## GaAl$_2$BP$_4$ (P3m1, No. 156), +1.5% biaxial strain in (0001), no Poisson relaxation
HSE06 results
computed direct band gap: 1.448 eV